Calculated properties

chalcopyrite ZnSnP2 (I-42d) by derived from AMSET without the carriers' screening of phonons (r2SCAN's bands fitted to HSE06's, with spin-orbit coupling), and from the phonons' Boltzmann equation (r2SCAN) => p-type zT_max at 900 K with κ_lat extrapolated from 300 K 0.45
ordered Mg0.25Cd0.25Zn0.5Te (I-42m) by derived from AMSET without the carriers' screening of phonons (r2SCAN's bands fitted to HSE06's, with spin-orbit coupling), and from the phonons' Boltzmann equation (r2SCAN) => p-type zT_max at 900 K with κ_lat extrapolated from 300 K 0.544
Zn2OS (I-42d) by derived from AMSET without the carriers' screening of phonons (r2SCAN's bands fitted to HSE06's, with spin-orbit coupling), and from the phonons' Boltzmann equation (r2SCAN) => p-type zT_max at 900 K with κ_lat extrapolated from 300 K 0.101
In2TeSe2 (I4_1md) by derived from AMSET without the carriers' screening of phonons (r2SCAN's bands fitted to HSE06's, with spin-orbit coupling), and from the phonons' Boltzmann equation (r2SCAN+rVV10) => p-type zT_max at 900 K with κ_lat extrapolated from 300 K 0.387